Calculated properties

compound & space group & system & method & remark & result \\
\hline
rutile GeO2 (P42/mnm) with Sb on 6.25% of the Ge sites (2.2×10²¹ cm⁻³) & - & periodic array of neutral dopants, at the undoped r2SCAN lattice, no spin-orbit coupling & DFT-r2SCAN & not checked against measurements & height of the Fermi level above the conduction band bottom for rigid-band doping of the pure crystal to the same free-electron density 1.567 eV; rigid-band DOS at E$_F$ of the host at the same n-type carrier concentration 3e+21 per eV per cm³ \\
wurtzite GaN & P6$_3$mc, #186 & substitutional Pd on the Ga site (Pd$_\text{Ga}$), charge 0, spin 3/2, about C3v symmetry, nucleus: Ga with 4 N at 1.95 to 1.96 Å, 5.18 Å from the atom with the most spin & DFT-HSE06 & the isotropic part lacks core polarization & principal value of A(⁶⁹Ga) closest to zero -1.40 MHz; middle principal value of A(⁶⁹Ga) by magnitude -1.83 MHz; largest-magnitude principal value of the ⁶⁹Ga hyperfine tensor -1.83 MHz \\
Si-I & - & substitutional S next to an O interstitial defect (S$_\text{Si}$–O$_\text{i}$), total spin moment of 0 μB in the +2 charge state and 1 μB in the +1 charge state & DFT-HSE06 & such values missed their lab check & relaxation energy in charge state +2, from the equilibrium geometry of charge state +1 0.24 eV; S (q = +2, from the q = +1 geometry) 10; effective phonon energy ħΩ in charge state +2, along the +2/+1 configuration coordinate 23 meV; relaxation energy in charge state +1, from the equilibrium geometry of charge state +2 0.14 eV; S (q = +1, from the q = +2 geometry) 7.2; effective phonon energy ħΩ in charge state +1, along the +2/+1 configuration coordinate 19 meV \\
Zn2SnO4 (P4122) with W on 12.5% of the Sn sites (1.5×10²¹ cm⁻³) & - & periodic array of neutral dopants, at the undoped r2SCAN lattice, no spin-orbit coupling & HSE06 on r2SCAN geometries & not checked against measurements; one dopant per cell can't show mixed charge states & number of free carriers per dopant atom in the host bands 0.00 \\